Calculations on CsAuS [Cmcm] with HSE yield a total magnetic moment per atom of 0.00 μB per atom.